When double perovskite NaLa2IrO6 is calculated with HSE06, the calculated least direct gap is 1.67 eV.